Computed values

r²SCAN+rVV10 run on triclinic C18H32CuN2O8P2 (P-1) finished: electron mass (at 31° from the normal to the bc plane) = 17 m_e, electron mass (at 14° from [1−11]) = 33 m_e
HSE06 run on monoclinic Pb2NpCl8 (C2/m) finished: computed least direct gap = 3.15 eV
r2SCAN run on hexagonal Hf2Mn12P7 (P-6) finished: bulk modulus = 103 GPa
r²SCAN+U shifted to the HSE06 gap run on trigonal AcFePoO6 (P-31c) finished: refractive index at 589 nm (across c) = 2.17, refractive index at 589 nm (along c) = 2.06
r2SCAN run on orthorhombic CaAuZn4 (Cmcm) finished: reflectance (450 nm) = 74 %, reflectance (550 nm) = 82 %, reflectance (633 nm) = 82 %, reflectance (650 nm) = 82 %
r²SCAN shifted to the HSE06 gap run on monoclinic Na3NbO4 (C2/m) finished: refractive index at 589 nm (at 34° from c) = 1.88, refractive index at 589 nm (along b) = 1.88, refractive index at 589 nm (at 15° from a) = 1.89
r2SCAN run on tetragonal SmPt2Si2 (P4/nmm) finished: formation energy = -1.19 eV per atom
r2SCAN run on Eu(BH4)2 (Pbcn) finished: quadrupole coupling size (B) = 0.279 MHz, highest NQR line (B) = 0.142 MHz